First-principles data

According to hybrid DFT (HSE06), BaPt2Ni (space group R-3m, no. 166) (same cell size and shape as BaIr2Ni) has a density of states within about 0.2 eV of the Fermi level of 0.533 states/eV per atom and a mean Fermi velocity of 6.311 10⁵ m/s.

According to BEEF-vdW, PbSi2CGe2 (space group Imm2, no. 44) has an energy of formation of 0.43 eV/atom.

According to optB88-vdW, Cs2KRbCa4Sb4 (space group I4mm, no. 107) has an energy of formation of -0.92 eV/atom.

At the DFT (r2SCAN) level, beta-CdP2 (space group P43212) shows a static permittivity of 10.7.